Crystal & Space group & Case & Theory & Remark & Result & observed \\
\hline
Ce$_2$S$_5$Sn & Pbam & +1% biaxial strain in the (100) plane & PBE & doubtful & near-Fermi-level density of states (DOS, window half-width ≈ 0.4 eV) 1.126 states/eV per atom; near-E$_F$ spin polarization 72.51 % & - \\
MnO$_6$RbV & Imma & - & LDA & - & unit-cell edge length a 6.734 angstrom; lattice constant b 6.904 angstrom; cell length c 9.638 angstrom; crystal density 4.259 g/cm^3; average distance from each atom to its closest neighbor 1.927 angstrom & - \\
Cr$_3$N$_4$Zr & Cmmm & - & PBEsol & not the ground state; doubtful & near-Fermi-level density of states (DOS, window half-width ≈ 0.2 eV) 0.493 states/eV per atom; near-E$_F$ spin polarization 39.83 % & - \\
CdCo4O5 & I-4m2 & - & PBEsol & - & magnetization M 1.06 μB per atom & - \\
Ga$_3$Y & Pm-3m & at 10 GPa & PBEsol & - & near-Fermi-level density of states (DOS, window half-width ≈ 0.2 eV) 0.360 states/eV per atom; average band velocity magnitude at E$_F$ 8.062 10⁵ m/s & - \\
trigonal EuSiSb$_{2}$ & #156 & - & PBEsol & - & enthalpy of formation 0.00 eV atom⁻¹ & - \\
SnGe & R-3m & -1.5% biaxial strain in the (0001) plane & GFN1-xTB (tight binding) & - & strain energy 4.310 meV/atom; ⟨σ$_∥$⟩ (tension positive) -1.602 GPa & - \\
Cu$_3$Ni$_3$Sn$_2$ & R-3m & at 5 GPa & r2SCAN & - & near-Fermi-level density of states (DOS, window half-width ≈ 0.2 eV) 0.422 states/eV per atom & - \\
silicon carbide & P6$_3$/mmc & on the lattice of GeC & rev-vdW-DF2 & - & computed band gap 0.50 eV & unstrained SiC (phase not stated): band gap 3.0 eV (indirect, at low temperature) \\
F$_2$K$_3$O$_3$V & Fmm2 & - & PBE+U & - & unit-cell edge length a 10.62 angstrom; lattice constant b 11.88 angstrom; cell length c 10.43 angstrom & - \\
Ge4SSe3 & Pm & at 2 GPa & rev-vdW-DF2 & - & atomic volume 21.6 Å³/atom & - \\
C$_3$Ta$_2$Zr & C2/m & +2.25% biaxial strain in the (001) plane & revPBE & - & near-Fermi-level density of states (DOS, window half-width ≈ 0.4 eV) 0.299 states/eV per atom & - \\
Al$_5$GaN$_3$P$_3$ & Cm & +0.5% biaxial strain in the (001) plane & PBEsol & - & strain energy 0.375 meV/atom; ⟨σ$_∥$⟩ (tension positive) 0.866 GPa & - \\
Co$_6$Ge$_6$Ti & P6/mmm & +2% biaxial strain in the (11-20) plane & PBEsol & - & strain along the (11-20) plane normal -1.299 % & - \\
CdCl$_4$Co & C2/m & -1.2% biaxial strain in the (100) plane & rev-vdW-DF2 & - & largest atomic spin magnetic moment 2.491 Bohr magnetons; strain energy 2.106 meV/atom; ⟨σ$_∥$⟩ (tension positive) -1.018 GPa & - \\
MgScSe2I & I-4m2 & at 1.5 GPa & r2SCAN & - & atomic volume 28.7 Å³/atom & - \\
CdSe$_2$Zn & P3m1 & +1% biaxial strain in the (0001) plane, other dimensions held & PET-MAD-S 1.6 (machine-learned potential) & - & strain energy 1.828 meV/atom; ⟨σ$_∥$⟩ (tension positive) 1.121 GPa & - \\
BiCa$_3$Cl$_3$ & Pm-3m & - & r2SCAN & without LO-TO splitting & maximum zone-center phonon frequency (no LO-TO splitting) 254 1/cm & - \\
InB3N4 & P-43m & - & revPBE & - & electron effective mass 0.86 m_e & - \\
GeSi$_{13}$ & R3m & +3.6% biaxial strain in the (0001) plane & PET-OMat-S (machine-learned potential) & - & strain energy 31.87 meV/atom; ⟨σ$_∥$⟩ (tension positive) 6.429 GPa & - \\
In$_5$N$_2$P$_3$ & Cm & -1% biaxial strain in the (11-20) plane & PET-OMat-S (machine-learned potential) & - & strain energy 1.837 meV/atom; ⟨σ$_∥$⟩ (tension positive) -1.389 GPa & - \\
Li4SrP2 & R-3m & - & PBE & - & enthalpy of formation -0.86 eV atom⁻¹ & - \\
rock salt vanadium carbide & - & -2% biaxial strain in the (001) plane & r2SCAN & - & crystal density 6.044 g/cm^3; average distance from each atom to its closest neighbor 2.033 angstrom; shortest C–X distance (X in the first shell) 2.033 angstrom; longest C–X distance (X = first-shell neighbor) 2.093 angstrom; strain along the (001) plane normal 0.903 % & unstrained VC (Fm-3m): density 5700 kg/m³ \\
In2GaAlN4 & Cm & +2.4% biaxial strain in the (001) plane & PET-OMat-S (machine-learned potential) & - & atomic volume 13.9 Å³/atom & - \\